When MoCl5 adsorbed on a full inhibitor layer of bis(dimethylamino)dimethylsilane (bound by SiMe2(NMe2)2 + H* → SiC4H12N* + C2H7N; 1.7 per nm²), less one molecule per cell, on amorphous HfO2 film surface with an areal OH density of 6.7/nm² (in-plane cell area 1.19 nm², pressure of the gas 10 Pa) is calculated with transition-state theory on rev-vdW-DF2//r2SCAN+rVV10 (remark: not checked against measurements; its electronic state is in doubt; one patch of a glass that a learned potential made; with estimated vibrations), the log10(θ) at adsorption-desorption equilibrium for the intact molecule, 400 °C, reactions ignored is -9.9.